DFT results

Within WC, ZnMoN₂ (zinc molybdenum nitride) (P6₃mc, hexagonal) (+3% equibiaxial strain in (101̄0)) is found to have a DOS within ~0.2 eV of EF of 0.054 states/eV per atom. LaAgSeS (P3m1, trigonal) was studied in rMS-RPBEl, where its calculated energy band gap equals 2.01 eV. Within DFT-PBEsol, LiTlHfF₆ (lithium thallium hafnium fluoride) (P312, trigonal) is found to have a Debye temperature (elastic) of 182.9 K. Within DFT-HSE06, ordered Cd₀.₅Zn₀.₅SiSb₀.₅P₁.₅ (P1, triclinic) (at 4 GPa) is found to have a softest optical mode frequency at q = 0 (negative if unstable) of 66.94 cm^-1.